DFT results

compound  case  method  remark  isotropic ⁷³Ge hyperfine constant [MHz]  ⁷³Ge dipolar hyperfine constant T (A∥ = a_iso + 2T) [MHz]
Ge (germanium)  substitutional Hg impurity, at the measured lattice, charge 0, spin 1, about C3v symmetry, nucleus: Ge with 4 Ge at 2.42 to 2.45 Å, 4.1 Å from the atom with the most spin, mean of 3 alike  HSE  the ground state is unsure; probably depends on the cell's size; sensitive to the k-mesh; the isotropic part lacks core polarization  1.35  -0.26
quartz-type germanium oxide  defect pair of Al at the Ge position and a H interstitial, charge +1, spin 1/2, about C1 symmetry, nucleus: Ge with 4 O at 1.72 to 1.83 Å, 1.83 Å from the atom with the most spin  PBEsol on HSE06 geometries  HSE06, which gave the structure, may spread the hole too far; the isotropic part lacks core polarization  9.65  0.23